DFT results

## t-zirconium oxide (101)
r2SCAN+rVV10 results
ionization potential: 7.27 eV

## YRh5 (P6/mmm)
r2SCAN results
rigidity modulus: 81 GPa
modulus of elasticity: 214 GPa